DFT results

compound; system; theory; remark; workfunction [eV]
Pt2Se3Te; isolated sheet; LDA; doubtful; 4.84